First-principles data

Formula	Space group	Method	Enthalpy of formation [eV atom⁻¹]
ScMgRuB6	Pbam	r2SCAN+rVV10	-0.6
CsZnBi2	I4/mmm	r2SCAN meta-GGA	-0.3
HfTi2GeO8	C2	r2SCAN meta-GGA	-3.0
MgCu3	Pm-3m	r2SCAN meta-GGA	0.0
ScTaIr2BiSb	I-4	r2SCAN meta-GGA	-0.7
Tm2CrSbO7	Imma	r2SCAN+U	-3.0
Cs3NaMgSe2I2	I-4m2	r2SCAN+rVV10	-1.6
Mg2CoGaGe2	P-4m2	r2SCAN meta-GGA	-0.1
ordered RbNaSnSbBr0.5Cl0.5	R3m	r2SCAN meta-GGA	-1.0
La4Zn2O	I4/mmm	r2SCAN meta-GGA	-1.0
Ag8Os13Te26	C2/m	r2SCAN+rVV10	0.0
Li2ScMgSnSb	P3m1	HSE06 hybrid DFT	-0.6